Calculated properties

hybrid DFT (HSE06) gives palladium selenate (PdSeO<sub>4</sub>) (C2/c) a formation enthalpy of -0.54 eV per atom.

DFT (r2SCAN) gives lithium disilicate (Li<sub>2</sub>Si<sub>2</sub>O<sub>5</sub>) (C2) a formation enthalpy of -2.74 eV per atom. In the lab, Li2Si2O5 (phase not stated) shows a formation enthalpy of -586.8 kcal/mol (single crystal, 298 K).

r2SCAN+rVV10 predicts that Tl<sub>2</sub>ScInTe<sub>4</sub> (I-42m) has a formation enthalpy of -0.70 eV per atom.

DFT (r2SCAN) gives ThMgGa (I4/mmm) a formation enthalpy of -0.41 eV per atom.

DFT (r2SCAN) predicts that NH<sub>4</sub>FeS<sub>2</sub> (I-42d) has a formation enthalpy of -0.44 eV per atom.

HSE06+D3 gives LuBi<sub>3</sub>O<sub>4</sub>Se<sub>2</sub> (Amm2) a formation enthalpy of -1.56 eV per atom.

r2SCAN+rVV10 gives Rb<sub>2</sub>AgPS<sub>4</sub> (Fddd) a formation enthalpy of -0.87 eV per atom.

r2SCAN+rVV10 predicts that KCrSnS<sub>4</sub> (P2<sub>1</sub>/m) has a formation enthalpy of -1.03 eV per atom.

DFT (r2SCAN) gives Li5Pt2H12 (C2) a formation enthalpy of -0.36 eV per atom.

DFT (r2SCAN) predicts that BaNd<sub>2</sub>MnS<sub>5</sub> (I4/mcm) has a formation enthalpy of -2.13 eV per atom.

DFT (r2SCAN) gives half-Heusler TiNiGe a formation enthalpy of -0.75 eV per atom.

DFT-PBE predicts that Mg<sub>2</sub>Pd (Fm-3m) has a formation enthalpy of -0.41 eV per atom.

r2SCAN+U gives Rb<sub>2</sub>FeF<sub>5</sub> (P4/mmm) a formation enthalpy of -2.90 eV per atom.

DFT (r2SCAN) predicts that Nb<sub>3</sub>B (Pm-3n) has a formation enthalpy of 0.19 eV per atom.

DFT-PBEsol gives CsLi<sub>2</sub>AsS<sub>4</sub> (I-42m) a formation enthalpy of -0.82 eV per atom.

DFT (r2SCAN) gives vanadium pentoxide (V<sub>2</sub>O<sub>5</sub>) (I4<sub>1</sub>) a formation enthalpy of -2.42 eV per atom. In experiments on V2O5 (Pmmn), the formation enthalpy is -373 kcal/mol, or -2.31 eV/atom (298 K).

DFT-PBE predicts that Ta<sub>4</sub>Cu<sub>3</sub>Al<sub>3</sub>Si<sub>2</sub> (Amm2) has a formation enthalpy of -0.35 eV per atom.

DFT (r2SCAN) gives CsInBr<sub>2</sub> (Imma) a formation enthalpy of -1.37 eV per atom.

DFT (r2SCAN) gives K<sub>2</sub>CrSe<sub>2</sub> (Immm) a formation enthalpy of -1.11 eV per atom.

DFT-PBE predicts that Ta<sub>3</sub>WOs<sub>4</sub>B<sub>2</sub> (P4/mbm) has a formation enthalpy of -0.33 eV per atom.

DFT-PBE gives LiHfIrGe (F-43m) a formation enthalpy of -0.72 eV per atom.

r2SCAN+rVV10 predicts that Cu2Zn2Al4Te9 (P1) has a formation enthalpy of -0.47 eV per atom.

DFT-PBE predicts that NaBeWN3 (Cmcm) has a formation enthalpy of -0.43 eV per atom.

DFT (r2SCAN) predicts that Ba5PdPbSi (Fmmm) has a formation enthalpy of -0.57 eV per atom.

r2SCAN+rVV10 predicts that Rb<sub>5</sub>Au<sub>3</sub>O<sub>2</sub> (Pbam) has a formation enthalpy of -0.79 eV per atom.

DFT (r2SCAN) predicts that Hf2Rh2SiTe (P-4m2) has a formation enthalpy of -0.93 eV per atom.

DFT (r2SCAN) predicts that RuSiS (P21/c) has a formation enthalpy of -0.52 eV per atom.

vdW-DF3-opt2 predicts that Sr<sub>3</sub>CdCl<sub>8</sub> (R-3m) has a formation enthalpy of -2.31 eV per atom.

DFT (r2SCAN) predicts that CaCu5-type LaCo<sub>5</sub> has a formation enthalpy of 0.05 eV per atom.

DFT (r2SCAN) predicts that Lu4BiO4Br (P-1) has a formation enthalpy of -3.05 eV per atom.

DFT (r2SCAN) predicts that CoFeVO4 (Imma) has a formation enthalpy of -1.91 eV per atom.

hybrid DFT (HSE06) gives MgHg4Te5 (I-4m2) a formation enthalpy of -0.43 eV per atom.